DFT results

Within r2SCAN ΔSCF, an Au(i) center in wurtzite gallium nitride (space group P63mc) (charge +1, atom: Ga with 3 N at 1.87 to 2.05 Å, 1 Au at 2.26 Å and 2 Ga at 2.53 Å, part of the defect) (remark: such values missed their lab check, which had only other elements) is found to have a Ga 2p core-level binding energy shift from the defect-free crystal of 1.19 eV, an initial-state component of the gallium 2p XPS chemical shift, referenced to the defect-free host of 1.52 eV and a final-state contribution to the Ga 2p core-level shift relative to the perfect crystal of -0.33 eV. the reaction of SnCl2 with HI to form SnClI and HCl in the gas phase was studied in ωB97X-D3(BJ), where its length of the newly formed Sn–I bond in the first product equals 2.67 Å, its Mayer bond index for the Sn-I bond formed in the first product equals 1.12, its charge on Sn in the first product from Hirshfeld population analysis equals 0.42 e, its r_H–Cl (new bond in product 2) equals 1.28 Å and its second-product Mayer bond order for the newly created H–Cl bond equals 0.99.